Within DFT-r2SCAN, Ge1 O1 Sr3 (space group Imma) is found to have a ΔHf of -1.60 eV per atom.
Within DFT-r2SCAN, ordered InGa0.5Al0.5NP (space group Amm2) is found to have a ΔHf of -0.31 eV per atom.
Within DFT (LDA), Mg1 Pb2 S4 Sn1 (space group C2/m) is found to have a ΔHf of -0.77 eV per atom.
Ag3 K2 Rb1 Sb2 (space group R-3m) was studied in WC (remark: doubtful: it includes the strain energy of another functional's geometry), where its ΔHf equals -0.32 eV per atom.